Simulation summary

According to HSE06, a Be interstitial complexed with a Mn-on-Ga substitution in gallium nitride (charge +1, spin 5/2, about Cs symmetry, nucleus: Ga with 4 N at 1.91 to 1.97 Å, 3.21 Å from the atom with the most spin) (remark: the isotropic part lacks core polarization) has a ⁶⁹Ga isotropic hyperfine coupling of 12.7 MHz and a ⁶⁹Ga anisotropic hyperfine parameter b (A∥ = a + 2b) of 0.92 MHz.